First-principles data

With r2SCAN, we obtain for TiCoZn [Cmcm] (constrained to the ZrCoZn lattice) (remark: without LO-TO splitting) a highest zone-center phonon of 245 cm⁻¹.

Calculations on NbCoGa2 [P4/mmm] with PBEsol (remark: without LO-TO splitting) yield a highest zone-center phonon of 254 cm⁻¹.